1. bare Mo(110) slab, surface Mo atom (bonded to 10 Mo, and to 2 N of the adsorbate; level with the adsorbate-free surface's top heavy atom; one of 2 alike) beside reacted N2O (split into N2 (on Mo) and O (on Mo)), coverage 0.89 per nm²: r2SCAN ΔSCF on r2SCAN+rVV10 geometries (remark: other products may be lower) Mo 3d5/2 binding energy (referenced to the Fermi level, calibrated to one measured line) 227.86 eV, Mo 3d5/2 core-level shift with respect to the substrate line -0.04 eV, initial-state component of the Mo 3d5/2 binding energy shift with respect to the substrate line 0.15 eV, final-state component of the Mo 3d5/2 CLS (referenced to the substrate line) -0.19 eV